Calculated properties

With r2SCAN+rVV10, we obtain for Cu2ZnGeTe2S2 (C2) a volumetric mass density of 5.46 g/cm^3, an energy relative to competing phases of 56 meV per atom and a crystal binding energy relative to isolated atoms of 3.50 eV atom⁻¹.

Calculations on TaNb<sub>4</sub>Ga<sub>3</sub> (I4/mcm, No. 140) with r2SCAN meta-GGA yield a volumetric mass density of 9.40 g/cm^3, an energy relative to competing phases of 24 meV per atom, a crystal binding energy relative to isolated atoms of 5.67 eV atom⁻¹ and a total DOS at the Fermi energy of 0.57 per eV per atom.